Calculations on SiH3 adsorbed on clean Si(100)-(2×2), primitive cell, buckled dimers (molecular adsorbate, areal density 0.85 nm⁻²) with r²SCAN+rVV10 (remark: at best metastable, as a reacted form is lower in r2SCAN+rVV10) yield a shortest bond from adsorbate Si to surface Si of 2.33 Å and a largest change in Si–H bond distance upon adsorption of 0.007 Å.
With rev-vdW-DF2, we obtain for SiCl2CH3 surface species on an WSi2(112) slab (tetragonal, Si-terminated) (remark: some starts fell apart, so it may be short-lived) a shortest silicon-silicon bond from adsorbate to surface of 2.34 Å, a d(C–H) in the adsorbate of 1.10 Å, a d(C–Si) in the adsorbate of 1.86 Å and a d(Si–Cl) in the adsorbate of 2.08 Å.
Calculations on cyclo[C(CH3)(SiI)CHCHCHCH] adsorbed on Si-terminated ZrSi2(021) (axes c < a < b) with rev-vdW-DF2 yield a shortest silicon-silicon bond from adsorbate to surface of 2.41 Å, a d(Si_ads–Zr_surf), shortest of 2.75 Å, a d(C_ads–Si_surf), shortest of 1.97 Å, a longest C-C bond length in the adsorbate of 1.57 Å, a d(C–Si) in the adsorbate of 1.96 Å and a d(Si–I) in the adsorbate of 2.55 Å.
With rev-vdW-DF2, we obtain for SiCl2I adsorbed on Si-terminated PtSi(011) (axes b < a < c) a shortest silicon-silicon bond from adsorbate to surface of 2.35 Å, a d(Cl–Si) in the adsorbate of 2.06 Å and a d(Si–I) in the adsorbate of 2.49 Å.
With rev-vdW-DF2, we obtain for SiH2SiH2 adsorbed on the (131) surface of C54-phase TiSi2 with mixed Si/Ti termination (lattice parameters a < b < c) (remark: some starts fell apart, so it may be short-lived) a shortest silicon-silicon bond from adsorbate to surface of 2.35 Å, a d(Si_ads–Ti_surf), shortest of 2.59 Å, a d(H_ads–Ti_surf), shortest of 1.94 Å, a d_max(Si-H) within the adsorbate of 1.61 Å and a d_Si–Si of the adsorbed species of 2.49 Å.
With rev-vdW-DF2, we obtain for SiH3SiH2 adsorbed on the Si-terminated CoSi2(111) surface precovered with 16.1 Si atoms/nm² (slab cell with a surface area of 1.12 nm²) a shortest silicon-silicon bond from adsorbate to surface of 2.36 Å, a d_max(Si-H) within the adsorbate of 1.50 Å and a d_Si–Si of the adsorbed species of 2.35 Å.
Calculations on SiH2I surface species on an MoSi2(112) slab (tetragonal, Si-terminated) with rev-vdW-DF2 yield a shortest silicon-silicon bond from adsorbate to surface of 2.35 Å, a d(Si–H) in the adsorbate of 1.50 Å and a d(Si–I) in the adsorbate of 2.49 Å.
Calculations on Si2 adsorbed on Ru/Si-terminated CsCl-type RuSi(110) with rev-vdW-DF2 yield a shortest silicon-silicon bond from adsorbate to surface of 2.35 Å, a d(Si_ads–Ru_surf), shortest of 2.47 Å and a d_Si–Si of the adsorbed species of 2.55 Å.
With rev-vdW-DF2, we obtain for SiHI2(ads) on (Ni,Si)-terminated NiSi(111) (Si precoverage = 2.6 atoms/nm²) (slab cell with a surface area of 1.16 nm²) a shortest silicon-silicon bond from adsorbate to surface of 2.35 Å, a d_max(I-Si) within the adsorbate of 2.48 Å and a d(Si–H) in the adsorbate of 1.49 Å.
With rev-vdW-DF2, we obtain for SiH3 adsorbed on Si-terminated NbSi2(10-12) a shortest silicon-silicon bond from adsorbate to surface of 2.33 Å, a d(Si_ads–Nb_surf), shortest of 2.86 Å, a d(H_ads–Nb_surf), shortest of 2.04 Å and a d_max(Si-H) within the adsorbate of 1.59 Å.
With rev-vdW-DF2, we obtain for SiF2 adsorbed on the (111) facet of NiSi2 with Si as the terminating layer a shortest silicon-silicon bond from adsorbate to surface of 2.43 Å and a d(F–Si) in the adsorbate of 1.61 Å.
Calculations on Si3H8 adsorbed on the (10-12) facet of TaSi2 with Si as the terminating layer with rev-vdW-DF2 (remark: some starts fell apart, so it may be short-lived) yield a shortest silicon-silicon bond from adsorbate to surface of 2.63 Å, a d(Si_ads–Ta_surf), shortest of 2.71 Å, a d(H_ads–Ta_surf), shortest of 1.89 Å, a d_max(Si-H) within the adsorbate of 1.73 Å and a longest Si-Si bond length in the adsorbate of 2.38 Å.
Calculations on SiBr adsorbed on Mo(110) precovered with 14.3 Si per nm² (1.12 nm² cell) with rev-vdW-DF2 yield a shortest silicon-silicon bond from adsorbate to surface of 2.34 Å and a d(Si–Br) in the adsorbate of 2.24 Å.